Computed values

* bare Mo(110), reaction MoOCl4 → MoOCl3* + Cl* at a full inhibitor layer of 3-hexyne (bound by hexyne → C6H9* + ½ H2; 3.3 per nm²), 1.54 nm² cell, gas at 10 Pa: transition-state theory on optB88-vdW//r²SCAN+rVV10 (remark: not checked against measurements; the adsorbed precursor is ionized, so this holds only at about one per cell; with estimated vibrations) log10 of the gross forward rate per site in s⁻¹ at 400 °C, not corrected for the reverse reaction 4.1
* C (Fd-3m), N on C's site, charge 0, spin 1/2, about C3v symmetry, nucleus: C with 4 C at 1.54 to 1.55 Å, 2.52 Å from the atom with the most spin, mean of 6 alike: r²SCAN on HSE06 geometries atomic spin population (Voronoi partitioning) 0.009 electrons
* Pt (Fm-3m), unsupported (111) film with a thickness of 4.98 nm, made, 22-monolayer film, J ∥ [1-21], 300 K: PBEsol + non-self-consistent spin-orbit coupling (remark: not checked against measurements) conductance per unit width in the ballistic limit (Fermi energy shifted by -0.2 eV) 104 G₀/nm, conductance per unit width in the ballistic limit (Fermi energy shifted by -0.1 eV) 105 G₀/nm, conductance per unit width in the ballistic limit (Fermi energy shifted by +0.1 eV) 83.0 G₀/nm, conductance per unit width in the ballistic limit (Fermi energy shifted by +0.2 eV) 74.2 G₀/nm
* GaN (F-43m), interstitial H atom at an intrinsic stacking fault (ISF) on (111), charge state +1: r2SCAN (remark: not checked against measurements) minimum segregation energy over sites in the planar fault, for the side of the polar fault on which the defect has the lower energy, negative if bound to the fault -0.020 eV, minimum segregation energy over sites near the planar fault, for the side of the polar fault on which the defect has the lower energy, negative if bound to the fault -0.093 eV